When orthorhombic HfVTi2O8 (space group Cmm2) is calculated with SevenNet-0 (machine-learned potential), the lowest optical phonon at the zone centre (negative if imaginary) is -119.2 cm⁻¹.
When tetragonal Cs3ZnBr5 (space group I4/mcm) (-4.5% biaxial strain in (001), no Poisson relaxation) is calculated with PBEsol, the computed band gap is 3.81 eV.